DFT results

Task: estimate the ωB97M-V/SMD//B3LYP-D4 with no outer waters result for aqueous [AsO2(HO2)2]⁻ (distorted tetrahedral, singlet, ligand bound by 2 O, protonated at O ×2; ligand, in any protonation state: peroxide).
Answer: As–O(ligand) WBI 0.62 and Wiberg bond order between As and the oxo ligand 1.16